DFT (PBEsol) gives tetragonal InLa3Mg2 (space group P4/mmm, tetragonal) a density of states within about 0.2 eV of the Fermi energy of 1.143 states/eV per atom.

HSE12+SOC predicts that Ta5MoIr6 (space group Cm) (close pair) (remark: doubtful: it includes the strain energy of another functional's geometry) has an energy change ΔE on forming the pair from isolated defects of 0.217 eV.

rev-vdW-DF2 gives monoclinic AlCu4WTi2 (space group P2_1/m, monoclinic) (remark: doubtful: it includes the strain energy of another functional's geometry) an enthalpy of formation of -0.03 eV atom⁻¹.

DFT (PBEsol) gives the neutral V_Br defect in tetragonal Zn2PBr (space group P-4m2, tetragonal) (32-atom cell, from the pure elements) an E_form of 3.65 eV.

hybrid DFT (HSE06) gives the Sc_Y defect (site 3 of 4) in orthorhombic Sn8CuY4 (space group Pmm2, orthorhombic) (1 in 8) a ΔE_sub of 0.61 eV.

hybrid DFT (HSE06) predicts that the (100) surface of HgTlCl (space group P4/nmm) (10.9 Å film) has an electron affinity χ of 3.64 eV.

DFT (r2SCAN) predicts that a neutral Si-on-Ga antisite in PtGaSi (space group F-43m) (48-atom cell, from the pure elements) has an E_form of -0.02 eV.

MS-PBEl gives tetragonal Al4Pd5Mg (space group P4/mmm, tetragonal) a density of states within about 0.2 eV of the Fermi energy of 0.348 states/eV per atom.